With HSE, we obtain for the neutral Si$_\text{Sc}$ defect in ScMnRuSi$_{2}$ [#119] (supercell of 25 atoms) a density of states within about 0.4 eV of the Fermi energy of 0.306 states/eV per atom, a spin polarization near the Fermi level of 6.90 %, a total spin moment per cell of 15.33 μB and a maximum local spin moment of 3.514 μB. With HSE, we obtain for the neutral La$_\text{i}$ defect in LaPdBi$_{2}$ [#12] (supercell of 32 atoms) a density of states within about 0.4 eV of the Fermi energy of 0.391 states/eV per atom.